First-principles data

KCu2InF8 (space group I422) by r²SCAN+U => nearest neighbours (Cu–F) 1.90 Å, nearest neighbours (In–F) 2.20 Å, nearest neighbours (K–F) 2.59 Å
Mn4NiIrAl2 (space group P-4m2) by DFT (r2SCAN) => nearest neighbours (Mn–Mn) 2.54 Å, nearest neighbours (Mn–Ni) 2.54 Å, nearest neighbours (Mn–Al) 2.57 Å, nearest neighbours (Ir–Al) 2.61 Å
C8H12NNaO10 (space group P-1) by r²SCAN+rVV10 => nearest neighbours (O–H) 0.97 Å, nearest neighbours (C–H) 1.08 Å, nearest neighbours (C–O) 1.22 Å, nearest neighbours (O–N) 1.22 Å, nearest neighbours (C–C) 1.38 Å, nearest neighbours (Na–O) 2.30 Å
Sc4BBr6 (space group Pbam) by r²SCAN+rVV10 => nearest neighbours (Sc–B) 2.35 Å, nearest neighbours (Sc–Br) 2.71 Å
PdCu4Zn15 (space group P4/mmm) by DFT (r2SCAN) => nearest neighbours (Cu–Zn) 2.63 Å, nearest neighbours (Zn–Zn) 2.64 Å, nearest neighbours (Pd–Zn) 2.66 Å
K2CoWO2(PO4)2 (space group P41212) by r²SCAN+U => nearest neighbours (P–O) 1.51 Å, nearest neighbours (W–O) 1.76 Å, nearest neighbours (Co–O) 2.06 Å, nearest neighbours (K–O) 2.65 Å
Ba4Cu3Ag (space group Pmm2) by DFT (r2SCAN) => nearest neighbours (Cu–Cu) 2.52 Å, nearest neighbours (Cu–Ag) 2.68 Å, nearest neighbours (Ba–Cu) 3.22 Å, nearest neighbours (Ba–Ag) 3.40 Å
ZrAuZn4 (space group P6/mmm) by DFT (r2SCAN) => nearest neighbours (Zn–Zn) 2.48 Å, nearest neighbours (Au–Zn) 2.88 Å, nearest neighbours (Zr–Zn) 2.92 Å
Zr10CoSb5 (space group I422) by DFT (r2SCAN) => nearest neighbours (Co–Sb) 2.78 Å, nearest neighbours (Zr–Zr) 2.78 Å, nearest neighbours (Zr–Co) 2.87 Å, nearest neighbours (Zr–Sb) 2.92 Å
Rb2Tl2Te3 (space group C2/m) by r²SCAN+rVV10 => nearest neighbours (Tl–Te) 2.93 Å, nearest neighbours (Rb–Te) 3.62 Å
K2(AsF6)F2 (space group C2/m) by DFT (r2SCAN) => nearest neighbours (As–F) 1.73 Å, nearest neighbours (F–F) 1.98 Å, nearest neighbours (K–F) 2.60 Å
La2CuGa7 (space group P4mm) by DFT (r2SCAN) => nearest neighbours (Cu–Ga) 2.40 Å, nearest neighbours (Ga–Ga) 2.47 Å, nearest neighbours (La–Ga) 3.27 Å
C8H11Cl2CuN2 (space group P-1) by r²SCAN+rVV10 => nearest neighbours (N–H) 1.02 Å, nearest neighbours (H–C) 1.08 Å, nearest neighbours (N–C) 1.33 Å, nearest neighbours (Cu–C) 2.01 Å, nearest neighbours (Cu–Cl) 2.25 Å, nearest neighbours (H–Cl) 2.27 Å
YInTeS (space group R3m) by r²SCAN+rVV10 => nearest neighbours (Y–S) 2.70 Å, nearest neighbours (Y–Te) 3.14 Å, nearest neighbours (In–Te) 3.17 Å
UCI (space group C2/m) by r²SCAN+rVV10 => nearest neighbours (C–C) 1.40 Å, nearest neighbours (U–C) 2.29 Å, nearest neighbours (U–I) 3.15 Å
Mn2RhI6 (space group C2/m) by r²SCAN+U+rVV10 => nearest neighbours (Rh–I) 2.66 Å, nearest neighbours (Mn–I) 2.82 Å
Mn2VI6 (space group C2/m) by r²SCAN+U+rVV10 => nearest neighbours (V–I) 2.87 Å, nearest neighbours (Mn–I) 2.91 Å
Pt3Cu8 (space group C2/m) by DFT (r2SCAN) => nearest neighbours (Pt–Cu) 2.58 Å, nearest neighbours (Cu–Cu) 2.59 Å
LiTl3Te2S6 (space group C2/m) by DFT (r2SCAN) => nearest neighbours (Te–S) 2.65 Å, nearest neighbours (Li–S) 2.67 Å, nearest neighbours (Tl–S) 3.14 Å
La6ZnAl5 (space group Cmmm) by DFT (r2SCAN) => nearest neighbours (La–Zn) 3.27 Å, nearest neighbours (La–Al) 3.28 Å
Tl2MoCl2F4 (space group C2/m) by r²SCAN+U => nearest neighbours (Mo–F) 1.94 Å, nearest neighbours (Mo–Cl) 2.46 Å, nearest neighbours (Tl–F) 2.94 Å
Y4AsPSe2 (space group P2/m) by DFT (r2SCAN) => nearest neighbours (Y–P) 2.79 Å, nearest neighbours (Y–As) 2.83 Å, nearest neighbours (Y–Se) 2.93 Å
BaAg2Bi2 (space group P21/m) by r²SCAN+rVV10 => nearest neighbours (Ag–Bi) 2.79 Å, nearest neighbours (Ba–Ag) 3.54 Å
HfNbSb (space group I4/mmm) by DFT (r2SCAN) => nearest neighbours (Hf–Sb) 2.90 Å, nearest neighbours (Nb–Nb) 2.92 Å
Y6N5F (space group C2/m) by DFT (r2SCAN) => nearest neighbours (Y–N) 2.32 Å, nearest neighbours (Y–F) 2.56 Å
UNi4Zn (space group F-43m) by DFT (r2SCAN) => nearest neighbours (Ni–Ni) 2.39 Å, nearest neighbours (Ni–Zn) 2.83 Å, nearest neighbours (U–Ni) 2.84 Å
tetragonal CsSrCl3 by r²SCAN+rVV10 => nearest neighbours (Sr–Cl) 2.84 Å, nearest neighbours (Cs–Cl) 3.52 Å
LaMo2F11 (space group Ibam) by r²SCAN+U => nearest neighbours (Mo–F) 1.99 Å, nearest neighbours (La–F) 2.41 Å
Sr2La2In3 (space group R-3m) by DFT (r2SCAN) => nearest neighbours (La–In) 3.36 Å, nearest neighbours (Sr–In) 3.49 Å
ordered Ba3BiI0.5Br1.5 (space group C2/m) by r²SCAN+rVV10 => nearest neighbours (Ba–Bi) 3.37 Å, nearest neighbours (Ba–Br) 3.37 Å, nearest neighbours (Ba–I) 3.50 Å
V3Zn4 (space group P63/m) by DFT (r2SCAN) => nearest neighbours (V–V) 2.65 Å, nearest neighbours (V–Zn) 2.66 Å
ordered Cd0.75Zn0.25Te (space group P-43m) by r²SCAN+rVV10 => nearest neighbours (Zn–Te) 2.66 Å, nearest neighbours (Cd–Te) 2.82 Å